Formula & System & Functional & Remark & Result \\
\hline
a-InGaZnO$_4$ (cooling rate 270 K/ps) & O atom (bonded to 1 In and 3 Zn at 1.97 to 2.11 Å), undefected host, quenched structure no. 6 & HSE06 on r²SCAN geometries & such values missed their lab check; a learned potential made the glass & ¹⁷O quadrupolar coupling constant C_Q 1.60 MHz \\
amorphous InGaZnO_x (In/Ga/Zn molar ratio 5/1/3) & O atom (bonded to 1 In and 2 Ga; 2.40 Å from the defect) at interstitial H (charge -1; as a hydroxyl; nearest metals Zn at 2.3 Å, Zn at 2.6 Å, Zn at 2.6 Å, In at 2.7 Å and Ga at 3.0 Å) & HSE06 on r²SCAN geometries & such values missed their lab check; a learned potential made the glass; it may ionize in a larger cell; metals trap two of the electrons, and in HSE06 such forms are almost never as stable as charge +1 & ¹⁷O quadrupolar coupling constant C_Q 5.36 MHz \\
amorphous InGaZnO_x (In/Ga/Zn molar ratio 3/1/1) & O atom (bonded to 3 In at 2.01 to 2.15 Å), undefected host, quenched structure no. 4 & HSE06 on r²SCAN geometries & such values missed their lab check; a learned potential made the glass & ¹⁷O quadrupolar coupling constant C_Q 5.92 MHz \\
amorphous InGaZnO_x (In/Ga/Zn molar ratio 4/2/3) & O atom (bonded to 3 In and 1 Ga; 3.17 Å from the defect) at interstitial H (charge -1; as H on metal; nearest metals In at 1.9 Å, In at 1.9 Å, Zn at 3.5 Å, Zn at 3.5 Å and In at 3.6 Å) & HSE06 on r²SCAN geometries & such values missed their lab check; a learned potential made the glass; usually not the lowest form at this charge; includes a lasting rearrangement of the glass & ¹⁷O quadrupolar coupling constant C_Q -1.97 MHz \\
a-In-Ga-O (cation ratio In:Ga = 3:1) & O atom (bonded to 2 In and 1 Ga at 1.82 to 2.18 Å), undefected host, quenched structure no. 1 & LAK on r²SCAN geometries & such values missed their lab check; a learned potential made the glass & ¹⁷O quadrupolar coupling constant C_Q 4.22 MHz \\
amorphous In-Ga-Zn oxide (In:Ga:Zn = 2:1:1) & O atom (bonded to 3 In; to 4 In without the defect; 3.04 Å from the defect) at an O vacancy holding one H (charge -1; as H on metal; the missing O was bonded to 3 In and 1 Zn; nearest metals Ga at 1.6 Å, In at 1.7 Å, In at 2.4 Å, Zn at 3.0 Å and In at 3.6 Å) & HSE06 on r²SCAN geometries & such values missed their lab check; a learned potential made the glass; metals trap two of the electrons, and in HSE06 such forms are almost never as stable as charge +1 & ¹⁷O quadrupolar coupling constant C_Q -5.62 MHz \\
amorphous In-Ga-Zn oxide (In:Ga:Zn = 10:1:1) & O atom (bonded to 3 In and 1 Ga; to 2 In and 1 Ga without the defect; 3.50 Å from the defect) at an O vacancy holding two H (charge 0; as two H on metals; the missing O was bonded to 2 In, 1 Ga and 1 Zn; nearest metals Ga at 2.2 Å, Zn at 2.2 Å, In at 2.2 Å, In at 2.3 Å and In at 3.6 Å) & HSE06 on r²SCAN geometries & such values missed their lab check; a learned potential made the glass & ¹⁷O quadrupolar coupling constant C_Q 3.45 MHz \\
amorphous InGaZnO_x (In/Ga/Zn molar ratio 1/3/2) & O atom (bonded to 2 Ga and 1 Zn; 3.38 Å from the defect) at an O vacancy (charge +2; the missing O was bonded to 1 In, 1 Ga and 1 Zn; nearest metals Zn at 2.4 Å, In at 2.5 Å, Ga at 2.8 Å, Zn at 3.1 Å and Zn at 3.3 Å) & r²SCAN & such values missed their lab check; a learned potential made the glass & ¹⁷O quadrupolar coupling constant C_Q 3.99 MHz; η$_Q$ 0.53 \\
a-In-Ga-O (cation ratio In:Ga = 1:5) & O atom (bonded to 3 Ga; 3.41 Å from the defect) at interstitial H (charge -1; as H on metal; nearest metals Ga at 1.5 Å, Ga at 2.8 Å, Ga at 3.1 Å, Ga at 3.3 Å and In at 3.4 Å) & LAK on r²SCAN geometries & such values missed their lab check; a learned potential made the glass; usually not the lowest form at this charge & ¹⁷O quadrupolar coupling constant C_Q 3.45 MHz \\
a-In-Zn-O (cation ratio In:Zn = 1:3) & O atom (bonded to 4 Zn; 3.09 Å from the defect) at an O vacancy (charge 0; the missing O was bonded to 2 In and 1 Zn; nearest metals Zn at 1.6 Å, In at 1.9 Å, In at 2.3 Å, Zn at 2.7 Å and Zn at 3.1 Å) & r²SCAN & such values missed their lab check; a learned potential made the glass; it may ionize in a larger cell & ¹⁷O quadrupolar coupling constant C_Q 1.60 MHz; η$_Q$ 0.52 \\
amorphous InGaZnO_x (In/Ga/Zn molar ratio 2/2/1) & O atom (bonded to 1 In, 2 Ga and 1 Zn; 3.23 Å from the defect) at interstitial H (charge -1; as H on metal; nearest metals In at 1.9 Å, In at 2.0 Å, In at 2.2 Å, Zn at 2.9 Å and Ga at 3.2 Å) & LAK on r²SCAN geometries & such values missed their lab check; a learned potential made the glass; usually not the lowest form at this charge & ¹⁷O quadrupolar coupling constant C_Q -2.67 MHz \\
amorphous InGaZnO_x (In/Ga/Zn molar ratio 4/1/1) & O atom (bonded to 2 In and 1 Ga; 2.92 Å from the defect) at interstitial H (charge -1; as a hydroxyl; nearest metals Zn at 2.3 Å, Ga at 2.5 Å, In at 2.5 Å, Zn at 2.7 Å and Ga at 2.8 Å) & LAK on r²SCAN geometries & such values missed their lab check; a learned potential made the glass; it may ionize in a larger cell; metals trap two of the electrons, and in HSE06 such forms are almost never as stable as charge +1 & ¹⁷O quadrupolar coupling constant C_Q 4.32 MHz \\
amorphous In-Ga oxide (In:Ga = 1:1) & O atom (bonded to 2 In and 1 Ga; 2.85 Å from the defect) at an O vacancy (charge 0; the missing O was bonded to 2 In and 1 Ga; nearest metals Ga at 1.7 Å, In at 1.9 Å, In at 2.0 Å, Ga at 3.7 Å and In at 3.7 Å) & r²SCAN & such values missed their lab check; a learned potential made the glass; the structure isn't a minimum in HSE06 & ¹⁷O quadrupolar coupling constant C_Q 5.38 MHz; η$_Q$ 0.30 \\
amorphous InGaZnO_x (In/Ga/Zn molar ratio 1/3/6) & O atom (bonded to 1 In, 2 Ga and 1 Zn; 2.99 Å from the defect) at an O vacancy holding one H (charge +1; as H on metal; the missing O was bonded to 1 Ga and 2 Zn; nearest metals Ga at 1.8 Å, Zn at 1.9 Å, Zn at 2.3 Å, Zn at 2.6 Å and Ga at 3.3 Å) & r²SCAN & such values missed their lab check; a learned potential made the glass & ¹⁷O quadrupolar coupling constant C_Q 3.76 MHz; η$_Q$ 0.73 \\
amorphous Ga2O3 & O atom (bonded to 3 Ga; 3.81 Å from the defect) at an O vacancy holding one H (charge -1; as H on metal; the missing O was bonded to 3 Ga; nearest metals Ga at 1.5 Å, Ga at 1.7 Å, Ga at 2.2 Å, Ga at 2.9 Å and Ga at 3.4 Å) & r²SCAN & such values missed their lab check; a learned potential made the glass; metals trap two of the electrons, and in HSE06 such forms are almost never as stable as charge +1; includes a lasting rearrangement of the glass & ¹⁷O quadrupolar coupling constant C_Q 3.94 MHz; η$_Q$ 0.49 \\